First-principles data

reduced-density amorphous InGaZnO₄ (ρ = 5.24 g cm⁻³), Zn atom (bonded to 4 O; 3.07 Å from the defect) at interstitial H (charge -1; as H on metal; nearest metals Zn at 1.6 Å, Zn at 1.7 Å, Ga at 2.7 Å, Zn at 3.1 Å and In at 3.1 Å) by r2SCAN meta-GGA (remark: such values missed their lab check; a learned potential made the glass; usually not the lowest form at this charge) → ⁶⁷Zn C_Q 6.6 MHz, asymmetry parameter of the nuclear quadrupole interaction 0.12